First-principles data

- RhAu2Zn5 (space group Fmmm): PBEsol volume 14.4 Å³/atom
- monoclinic Ga₃AlP₂As₂ (space group Pm), neutral Al antisite on the Ga site (site 2 of 3), 32-atom cell, from the pure elements: LDA (remark: doubtful: it includes the strain energy of another functional's geometry) defect formation energy -0.34 eV
- tetragonal BaLaO (space group P4/nmm): r2SCAN lattice constant a 4.207 Å, lattice constant c 13.67 Å
- monoclinic Co₂Pt₃Ni₄ (space group C2/m): r2SCAN volume 12.4 Å³/atom
- monoclinic MnGa₂O₄ (space group C2/m), (010) slab, 7.5 Å film: r²SCAN+rVV10 (remark: not the ground state) net moment 0.71 μB/atom
- trigonal LaScNi₂Ga₂ (space group P3̄m1), (101̄0) slab, 7.4 Å film: r2SCAN (remark: doubtful: the cells may differ in a second way, such as a distortion that only some of them made, so their differences needn't come from the stated change) density of states within about 0.2 eV of the Fermi level 0.590 states/eV per atom
- La3Bi7 (space group Cmmm), (100) surface, 9.7 Å film: r²SCAN+SOC density of states within about 0.2 eV of the Fermi level 0.536 states/eV per atom
- monoclinic Ga₂Al₃P₂Sb₃ (space group Cm): PBEsol volume 25.3 Å³/atom
- orthorhombic SrMn₂Si₂ (space group Fmmm): PBEsol volume 17.0 Å³/atom
- hexagonal Co₃PdNi₂ (space group P6̄m2): PET-OMat-S (machine-learned potential) (remark: without LO-TO splitting) top optical phonon 282 cm-1
- monoclinic HfTi₂SiO₈ (space group P2), neutral O-site vacancy (next to 1 Si and 2 Ti), 24-atom cell, from the pure elements: r2SCAN defect formation energy 6.03 eV
- tetragonal Cu₂Sn (space group P4/nmm), Sn-site Ge, 1 in 8: SG4 (remark: doubtful: it includes the strain energy of another functional's geometry) substitution energy 0.34 eV
- monoclinic CoNi (space group C2/m): MEAM (force field) volume 11.0 Å³/atom
- tetragonal La₃Cu₂BiO₈ (space group P4mm), Cu-site Li (site 1 of 2), 1 in 4: r2SCAN (remark: doubtful: the average over energy may be far from the value at the Fermi level itself, and can even change the other way) density of states within about 0.4 eV of the Fermi level 0.203 states/eV per atom
- cubic RhNiZn₂ (space group Fm3̄m), (110) slab, 8.2 Å film: PBEsol+DMFT calculated band gap 0.00 eV
- cubic Ni₆In₂N (space group Fm3̄m), (111) slab, 4.3 Å film: HSE06 work function 4.71 eV